Computed values

amorphous SiOCN with 11% H (modelled as Si40O40N18C10H14), reaction Si-O + HBr → Si-Br + H-O of one molecule with one Si-O bond, at one 1.61 Å bond picked as typical, with the attacked Si bonded to 2 O, 1 N and 1 C, and the leaving O to 2 Si at an angle of 152° to the bond, with the molecule beside it, before it reacts; r²SCAN+rVV10 (remark: the glass is a bond-switching model); q_Bader(attacked Si) 3.11 e; QTAIM charge of the leaving O atom -1.64 e; net Bader charge on the reacting molecule's Br -0.18 e; net Bader charge on the transferring H 0.20 e